## GaCuRh2 (space group Fm-3m, no. 225)
DFT (r2SCAN) results
formation energy from the elements: -0.41 eV/atom

## CoAg4 (space group I4/m, no. 87)
DFT (r2SCAN) results
remark: without LO-TO splitting
top zone-centre optical mode: 199 cm-1

## MgGeSb2 (space group I-42d)
DFT (LDA) results
formation energy from the elements: -0.03 eV/atom

## AlScN2 (space group P-4m2, no. 115), at 8 GPa
PET-MAD-S 1.6 (machine-learned potential) results
volume: 11.8 Å3/atom